Computed values

| crystal | system | functional | remark | result |
|---|---|---|---|---|
| amorphous In-Ga-Zn oxide (In:Ga:Zn = 2:1:3) | O atom (bonded to 2 In and 1 Ga; 3.76 Å from the defect) at interstitial H (charge +1; as a hydroxyl; nearest metals Ga at 2.4 Å, Zn at 2.6 Å, Zn at 2.7 Å, In at 2.7 Å and Ga at 3.0 Å) | HSE06 on r²SCAN geometries | such values missed their lab check; a learned potential made the glass; the sign means little, as η is near 1 | quadrupole coupling C_Q of ¹⁷O 3.66 MHz |
| amorphous oxide of In and Ga in the atomic ratio 1:1 | O atom (bonded to 1 In and 3 Ga; 2.54 Å from the defect) at an O vacancy with one H 3.2 Å away (charge -1; as H on metal; the missing O was bonded to 3 In and 1 Ga; the metals nearest to the vacant site are Ga at 1.7 Å, In at 1.8 Å, In at 2.5 Å, Ga at 3.6 Å and Ga at 3.7 Å) | HSE06 on r²SCAN geometries | such values missed their lab check; a learned potential made the glass; metals trap two of the electrons, and in HSE06 such forms are almost never as stable as charge +1 | quadrupole coupling C_Q of ¹⁷O -3.53 MHz |
| a-In₂O₃ | O atom (bonded to 4 In at 2.10 to 2.31 Å) (the lower in coupling of 2 such), defect-free, quenched sample 5 | LAK on r²SCAN geometries | such values missed their lab check; a learned potential made the glass | quadrupole coupling C_Q of ¹⁷O 2.23 MHz |
| amorphous In-Ga oxide (In:Ga = 1:5) | O atom (bonded to 3 Ga; 2.87 Å from the defect) at an O vacancy (charge 0; the missing O was bonded to 3 Ga; nearest metals Ga at 1.4 Å, Ga at 1.7 Å, Ga at 2.1 Å, Ga at 3.1 Å and Ga at 3.6 Å) | LAK on r²SCAN geometries | such values missed their lab check; a learned potential made the glass | quadrupole coupling C_Q of ¹⁷O 5.40 MHz |
| amorphous In-Ga oxide (In:Ga = 2:1) | O atom (bonded to 3 In and 1 Ga at 1.87 to 2.43 Å), defect-free, quenched sample 8 | LAK on r²SCAN geometries | such values missed their lab check; a learned potential made the glass | quadrupole coupling C_Q of ¹⁷O -2.88 MHz |
| amorphous oxide of In and Zn in the atomic ratio 1:2 | O atom (bonded to 2 In and 2 Zn; 3.96 Å from the defect) at an O vacancy (charge 0; the missing O was bonded to 2 In and 1 Zn; nearest metals Zn at 1.6 Å, In at 1.7 Å, In at 1.8 Å, In at 3.3 Å and Zn at 3.6 Å) | r²SCAN | such values missed their lab check; a learned potential made the glass | quadrupole coupling C_Q of ¹⁷O 3.35 MHz; field-gradient asymmetry η 0.57 |
| amorphous In-Ga-Zn oxide (In:Ga:Zn = 2:1:2) | O atom (bonded to 1 In and 2 Zn; to 1 In and 3 Zn without the defect; 3.13 Å from the defect) at an O vacancy (charge 0; the missing O was bonded to 1 Ga and 3 Zn; nearest metals Zn at 1.2 Å, Ga at 1.9 Å, Zn at 2.3 Å, Zn at 2.6 Å and Zn at 3.6 Å) | LAK on r²SCAN geometries | such values missed their lab check; a learned potential made the glass | quadrupole coupling C_Q of ¹⁷O 3.89 MHz |
| a-InGaZnO (In:Ga:Zn = 10:1:1) | O atom (bonded to 4 In at 2.11 to 2.27 Å) (the lower in coupling of 2 such), defect-free, quenched sample 5 | LAK on r²SCAN geometries | such values missed their lab check; a learned potential made the glass | quadrupole coupling C_Q of ¹⁷O 1.46 MHz |
| amorphous In-Ga-Zn oxide (In:Ga:Zn = 5:1:3) | O atom (bonded to 2 In and 1 Zn at 1.95 to 2.12 Å), defect-free, quenched sample 6 | LAK on r²SCAN geometries | such values missed their lab check; a learned potential made the glass | quadrupole coupling C_Q of ¹⁷O 4.27 MHz |
| amorphous oxide of In and Zn in the atomic ratio 2:1 | O atom (bonded to 2 In and 1 Zn; 3.74 Å from the defect) at interstitial H (charge -1; as H on metal; nearest metals Zn at 1.7 Å, In at 2.1 Å, In at 2.2 Å, In at 3.0 Å and In at 3.0 Å) | HSE06 on r²SCAN geometries | such values missed their lab check; a learned potential made the glass; usually not the lowest form at this charge | quadrupole coupling C_Q of ¹⁷O 3.39 MHz |
| amorphous In-Ga-Zn oxide (In:Ga:Zn = 1:2:1) | O atom (bonded to 3 Ga at 1.87 to 1.96 Å), defect-free, quenched sample 7 | LAK on r²SCAN geometries | such values missed their lab check; a learned potential made the glass | quadrupole coupling C_Q of ¹⁷O 5.68 MHz |
| a-Ga₂O₃ | O atom (bonded to 3 Ga; to 4 Ga without the defect; 2.35 Å from the defect) at interstitial H (charge -1; as H on metal; nearest metals Ga at 1.5 Å, Ga at 2.2 Å, Ga at 2.7 Å, Ga at 2.8 Å and Ga at 2.9 Å) | r²SCAN | such values missed their lab check; a learned potential made the glass; usually not the lowest form at this charge | quadrupole coupling C_Q of ¹⁷O 3.60 MHz; field-gradient asymmetry η 0.75 |
| amorphous oxide of In and Zn in the atomic ratio 1:5 | O atom (bonded to 1 In and 3 Zn; 3.41 Å from the defect) at interstitial H (charge -1; as a hydroxyl; nearest metals Zn at 2.4 Å, Zn at 2.5 Å, Zn at 2.7 Å, Zn at 2.8 Å and Zn at 2.8 Å) | HSE06 on r²SCAN geometries | such values missed their lab check; a learned potential made the glass; it may ionize in a larger cell; metals trap two of the electrons, and in HSE06 such forms are almost never as stable as charge +1 | quadrupole coupling C_Q of ¹⁷O -2.09 MHz |
| a-InGaZnO (In:Ga:Zn = 2:3:1) | O atom (bonded to 1 In and 2 Ga; 2.86 Å from the defect) at interstitial H (charge -1; as a hydroxyl; nearest metals Ga at 2.4 Å, Ga at 2.5 Å, In at 2.6 Å, Ga at 2.8 Å and In at 3.2 Å) | LAK on r²SCAN geometries | such values missed their lab check; a learned potential made the glass; the structure isn't a minimum in HSE06; metals trap two of the electrons, and in HSE06 such forms are almost never as stable as charge +1 | quadrupole coupling C_Q of ¹⁷O 3.81 MHz |
| amorphous oxide of Ga and Zn in the atomic ratio 1:2 | O atom (bonded to 1 Ga and 3 Zn; 3.99 Å from the defect) (the lower in coupling of 2 such) at an O vacancy (charge +2; the missing O was bonded to 2 Ga and 1 Zn; nearest metals Zn at 2.8 Å, Ga at 2.9 Å, Ga at 3.0 Å, Zn at 3.0 Å and Ga at 3.3 Å) | LAK on r²SCAN geometries | such values missed their lab check; a learned potential made the glass; includes a lasting rearrangement of the glass | quadrupole coupling C_Q of ¹⁷O 2.01 MHz |
| amorphous oxide of Ga and Zn in the atomic ratio 1:5 | O atom (bonded to 4 Zn; 3.07 Å from the defect) at interstitial H (charge -1; as H on metal; nearest metals Zn at 1.7 Å, Zn at 1.8 Å, Zn at 2.8 Å, Zn at 3.3 Å and Zn at 3.4 Å) | HSE06 on r²SCAN geometries | such values missed their lab check; a learned potential made the glass; usually not the lowest form at this charge | quadrupole coupling C_Q of ¹⁷O 2.52 MHz |